Simulation summary

At the r²SCAN level, Ti5ZnGa4 in P4/mmm shows a worst-axis resistivity scaling figure of merit ρ_0 × λ of 36.0 ×10⁻¹⁶ Ω m².